Formula & Symmetry & System & Method & Remark & Result \\
\hline
GaCuHf4C2 & P-6m2 & neutral gallium on the hafnium site (GaHf) (site 2 of 2), calculated in a cell of 32 atoms & mBEEF & - & DOS within ~0.4 eV of EF 0.427 states/eV per atom \\
Zr3O & P6322 & Se substituting for O, 1 in 6 & DFT-r2SCAN & - & DOS within ~0.4 eV of EF 0.645 states/eV per atom \\
Mn8Ge & I4/mmm & - & DFT-PBEsol & - & DOS within ~0.4 eV of EF 1.232 states/eV per atom \\
MnFePt2Ni4 & Pmm2 & - & DFT-PBEsol & - & DOS within ~0.4 eV of EF 0.796 states/eV per atom; spin polarization near the Fermi level -15.39 %; maximum local spin moment 3.460 μ_B \\
AgCu4Sn & F-43m & Pb substituting for Sn, 1 in 4 & MS2 & - & DOS within ~0.4 eV of EF 0.369 states/eV per atom \\
Zr6HfSc & Amm2 & neutral scandium vacancy (VSc), calculated in a cell of 32 atoms & DFT-PBEsol & - & DOS within ~0.4 eV of EF 1.085 states/eV per atom \\
B2 AlRu & Pm-3m & niobium on the ruthenium site (NbRu), on 1 of 16 sublattice sites & rev-vdW-DF2 & - & DOS within ~0.4 eV of EF 0.612 states/eV per atom \\
Nb2CSe2 & C2/m & - & r2SCAN+D3(BJ) & - & DOS within ~0.4 eV of EF 0.242 states/eV per atom \\
Ti6AsPO & Cm & - & DFT (LDA) & - & DOS within ~0.4 eV of EF 0.718 states/eV per atom \\
HfZrNi2Ge4 & P4mm & Y substituting for Zr, 1 in 4 & DFT-r2SCAN & - & DOS within ~0.4 eV of EF 0.583 states/eV per atom \\
Ga3AuSc4 & P4/mmm & neutral gold on the gallium site (AuGa) (site 2 of 2), calculated in a cell of 32 atoms & DFT-PBEsol & - & DOS within ~0.4 eV of EF 0.659 states/eV per atom \\
CaMg2Pd9 & P4/mmm & Pb substituting for Mg, 1 in 4 & DFT (LDA) & - & DOS within ~0.4 eV of EF 0.819 states/eV per atom \\
SrCuO2 & Cmcm & Mn substituting for Cu, 1 in 8 & DFT-PBEsol & - & DOS within ~0.4 eV of EF 0.215 states/eV per atom; maximum local spin moment 3.082 μ_B \\
Pt4RhCr & Cm & - & DFT-r2SCAN & - & DOS within ~0.4 eV of EF 1.216 states/eV per atom; spin polarization near the Fermi level 36.97 %; maximum local spin moment 2.943 μ_B \\
ordered Hf0.5Ti0.5Rh3 & P4/mmm & neutral hafnium vacancy (VHf), calculated in a cell of 32 atoms & HISS & - & DOS within ~0.4 eV of EF 0.601 states/eV per atom \\
Mg3GaSn4 & Pmmm & neutral Sn-on-Ga antisite, 32-atom cell & DFT-r2SCAN & - & DOS within ~0.4 eV of EF 0.425 states/eV per atom \\
AlPt4Sc2Si3 & P-4m2 & neutral scandium on the platinum site (ScPt) (site 3 of 3), calculated in a cell of 40 atoms & DFT-HSE06 & - & DOS within ~0.4 eV of EF 0.366 states/eV per atom \\
Ti3Sb & I4/mcm & - & DFT-r2SCAN & - & DOS within ~0.4 eV of EF 0.979 states/eV per atom \\
TaHfC2 & R-3m & zirconium on the tantalum site (ZrTa), on 1 of 7 sublattice sites & DFT-r2SCAN & - & DOS within ~0.4 eV of EF 0.247 states/eV per atom \\
Pd6HfSc & P6_3/mmc & - & DFT-r2SCAN & - & DOS within ~0.4 eV of EF 0.422 states/eV per atom \\
RhRu5 & C2/m & neutral rhodium vacancy (VRh), calculated in a cell of 36 atoms & DFT-PBEsol & - & DOS within ~0.4 eV of EF 0.910 states/eV per atom \\
In4GeS3 & I4/mmm & neutral indium vacancy (VIn) (next to 2 Ge and 4 S), calculated in a cell of 32 atoms & DFT-HSE06 & - & DOS within ~0.4 eV of EF 0.183 states/eV per atom \\
WTaS4 & Pmmn & niobium on the tantalum site (NbTa), on 1 of 4 sublattice sites & HSE06+D3(BJ) & - & DOS within ~0.4 eV of EF 0.293 states/eV per atom \\
AlNbZrC & P6_3mc & germanium on the aluminum site (GeAl), on 1 of 8 sublattice sites & r2SCAN+SOC & - & DOS within ~0.4 eV of EF 0.336 states/eV per atom \\
RhIr2 & I4_1/amd & - & optB88-vdW & - & DOS within ~0.4 eV of EF 1.062 states/eV per atom \\
SnPdPt6 & P4/mmm & neutral tin on the platinum site (SnPt) (next to 4 Pd and 8 Pt), calculated in a cell of 32 atoms & DFT-HSE06 & - & DOS within ~0.4 eV of EF 0.642 states/eV per atom \\
TiMoCo6 & P4/mmm & - & DFT-PBEsol & - & DOS within ~0.4 eV of EF 1.061 states/eV per atom \\
Sn3AgHf5 & P6_3/mcm & neutral hafnium on the silver site (HfAg), calculated in a cell of 36 atoms & DFT-r2SCAN & - & DOS within ~0.4 eV of EF 0.659 states/eV per atom \\
B2 TiRu & Pm-3m & Y substituting for Ru, 1 in 16 & DFT-PBEsol & - & DOS within ~0.4 eV of EF 0.495 states/eV per atom \\
Ga2Pt2Ba & I4/mmm & neutral platinum on the gallium site (PtGa), calculated in a cell of 25 atoms & DFT-HSE06 & - & DOS within ~0.4 eV of EF 0.426 states/eV per atom \\
VZnScO4 & Imma & nitrogen on the oxygen site (N_O) (next to 2 Sc, 1 V and 1 Zn), on 1 of 16 sublattice sites & r2SCAN+D3(BJ)-ATM & doubtful: the cells may differ in a second way, such as a distortion that only some of them made, so their differences needn't come from the stated change & DOS within ~0.4 eV of EF 0.083 states/eV per atom \\
NiCoIr2 & I4/mmm & iron on the nickel site (FeNi), on 1 of 8 sublattice sites & DFT-PBEsol & - & DOS within ~0.4 eV of EF 1.407 states/eV per atom; spin polarization near the Fermi level -7.79 %; net spin magnetization integrated over the cell 7.875 μ_B; maximum local spin moment 2.040 μ_B \\